Calculated properties

Formula, Case, Functional, Remark, Core-level Mo 3d binding-energy shift (relative to the perfect crystal) [eV]
2H-MoS₂, "Va(S)-Ti(Mo) complex, 2H polytype, at the measured lattice, charge -2, atom: Mo with 5 S at 2.37 to 2.40 Å, 2.4 Å from the defect", PBEsol ΔSCF on r2SCAN geometries, "such values missed their lab check, which had only other elements", -1.18